Q: What does r2SCAN+rVV10 give for EuAg2NiC16N12 (space group Pm)?
A: The volume per atom is 14.4 Å³ per atom.

Task: estimate the r2SCAN+rVV10 result for Bi2CoIrSe2 (space group P2_1).
Answer: mass density 11.00 g/cm3, energy above the lowest-energy combination of other phases 66 meV/atom, atomization energy per atom 4.07 eV/atom and density of states at the Fermi level 0.17 per eV per atom

Task: estimate the a fit to the RPA's screening (on r2SCAN's bands) result for HgZn2Si3As6 (space group C2).
Answer: inverse screening radius 1.20 Å⁻¹

Q: What does r2SCAN+D4 give for Bi3Mo4Sb3Te8 (space group P3)?
A: The mass density is 6.98 g/cm3 and the energy above the lowest-energy combination of other phases is 76 meV/atom.

Task: estimate the vdW-DF-cx result for Cs2Hg (space group R-3m).
Answer: mass density 3.77 g/cm3 and density of states at the Fermi level 0.564 per eV per atom

Task: estimate the r2SCAN meta-GGA result for Zr6N5 (space group C2/m).
Answer: volume per atom 13.2 Å³ per atom

Task: estimate the r2SCAN meta-GGA result for Al2WO6 (space group P321).
Answer: mass density 6.46 g/cm3, energy above the lowest-energy combination of other phases 72 meV/atom and atomization energy per atom 6.37 eV/atom

Task: estimate the r2SCAN+rVV10 result for the NbMoTe3I(0 1 0) surface (space group Pmmn).
Answer: VBM depth below vacuum 4.74 eV

Q: What does HSE06 hybrid DFT give for NaSr4YAlCm(BO3)6 (space group P1)?
A: The computed smallest direct gap is 6.54 eV.

Task: estimate the HSE06+D3 result for Rb5AsSe4 (space group P2_1).
Answer: computed smallest direct gap 2.57 eV and mass density 3.79 g/cm3

Q: What does r2SCAN meta-GGA give for the Fe7Au2Al(1 0 0) surface (space group Pmma) (slab: large)?
A: The meta-GGA (r2SCAN) adsorption energy for *F is -1.37 eV.

Task: estimate the SCAN result for Ba2AcSF5 (space group P4/nmm).
Answer: volume per atom 19.9 Å³ per atom